Calculated properties

Q: What does HISS give for an O vacancy near the interface of HfO2/SiO2 on the (001) surface of Si (d = 0.4 Å into a-SiO2 from the second SiO2–HfO2 interface (#3), site coordinated by 2 Hf and 1 Si) (remark: one site in one model; shallow levels aren't counted)?
A: The single stable charge state over the full range of EF in the Si gap is 0.00 e.

Q: What does TASK give for interstitial O near the Si2N2O/Si(001) interface (distance to interface 1 = 4.4 Å, in a-Si2N2O, CN(Si) = 2 at q = 0, CN(Si) = 3 at q = -2) (remark: one site in one model; shallow levels aren't counted; includes a wider rearrangement of the stack)?
A: The single stable charge state over the full range of EF in the Si gap is 0.00 e.

Q: What does hybrid DFT (HSE06) give for an O-vacancy–2H complex near the interface of a Si4O5N2 overlayer on Si(001) (d_int = 0.6 Å (in Si, from interface #2)) (remark: one site in one model; shallow levels aren't counted; a nearby site is lower; a lower state of another sort isn't counted)?
A: The single stable charge state over the full range of EF in the Si gap is 0.00 e.

Task: estimate the DFT (r2SCAN) result for the nitrogen dangling bond (two silicon neighbors) with added hydrogen close to the interface between Si3N4 and (001) silicon (3.3 angstroms inside the Si3N4 (amorphous) from interface 2) (remark: one site in one model; shallow levels aren't counted; a lower structure may be missing).
Answer: single stable charge state over the full range of EF in the Si gap 0.00 e

Task: estimate the TASK result for O_i near the interfaces of Hf0.5Zr0.5O2 with a SiO2 interlayer on Si(001) (3.2 Å into the amorphous Hf0.5Zr0.5O2 from interface 3, the second interface of SiO2 with Hf0.5Zr0.5O2, bonded to 1 Hf + 2 Zr at charge -2) (remark: one site in one model; shallow levels aren't counted).
Answer: single stable charge state over the full range of EF in the Si gap -2 e

Q: What does TASK give for Si on Al's site near the interface of Al2O3 on Si(001) (2.5 Å into the amorphous Al2O3 from interface 2, the lower (001) face of Si against Al2O3, at a site bonded to 4 O) (remark: one site in one model; shallow levels aren't counted; includes a wider rearrangement of the stack)?
A: The single stable charge state over the full range of EF in the Si gap is 1 e.

Task: estimate the HISS result for O_i near the interfaces of ZrO2 with a SiO2 interlayer on Si(001) (0.6 Å into the Si from interface 1, the upper (001) face of Si against SiO2, bonded to 2 Si at charge 0) (remark: one site in one model; shallow levels aren't counted; the defect moves or rebonds away from this site).
Answer: single stable charge state over the full range of EF in the Si gap 0.00 e

Task: estimate the HISS result for an interfacial Si vacancy (V_Si) at SiO2/Si(001), model 3 (d = 0.5 Å into Si from interface 1, 4 bonded Si neighbours) (remark: one site in one model; shallow levels aren't counted; includes a wider rearrangement of the stack).
Answer: single stable charge state over the full range of EF in the Si gap 0.00 e